Simulation summary

We ran r2SCAN on Zr3TeO8 (Pc) and found that its net magnetic moment is 0.00 μB/atom. When Ir2Re (Cmcm) is calculated with r2SCAN, the net magnetic moment is 0.00 μB/atom. When orthorhombic CuSrO2 is calculated with r2SCAN, the net magnetic moment is 0.00 μB/atom. We ran r2SCAN on Cd4Hf3B4 (P-3m1) and found that its net magnetic moment is 0.00 μB/atom. When SnPd4 (R-3m) is calculated with r2SCAN, the net magnetic moment is 0.00 μB/atom. When PbO (P213) is calculated with r2SCAN, the net magnetic moment is 0.00 μB/atom. We ran PBEsol on Ti9Na2N12 (C2/m) and found that its net magnetic moment is 0.00 μB/atom. When V4CoLiO8 (Imm2) is calculated with r2SCAN+U, the net magnetic moment is 0.29 μB/atom. When Tc2VSb (Fm-3m) is calculated with r2SCAN+rVV10, the net magnetic moment is 0.00 μB/atom. When CuBiSrS3 (Pnma) is calculated with r2SCAN, the net magnetic moment is 0.00 μB/atom. We ran HSE06+D3 on Zn9O9HF (Pm) and found that its net magnetic moment is 0.00 μB/atom. When Ti3Sc3C4 (Cm) is calculated with r2SCAN, the net magnetic moment is 0.00 μB/atom. When MgLiGeS3 (P-31m) is calculated with r2SCAN+rVV10, the net magnetic moment is 0.00 μB/atom. We ran r2SCAN on OsMn (Pm-3m) and found that its net magnetic moment is 1.51 μB/atom. When NaSiO4H3 (P2_13) is calculated with r2SCAN+rVV10, the net magnetic moment is 0.00 μB/atom. We ran r2SCAN on SiTeO5 (C2/c) and found that its net magnetic moment is 0.00 μB/atom.